First-principles data

When CsKRbP (space group P63mc) is calculated with LDA, the average volume per atom is 36 A^3/atom.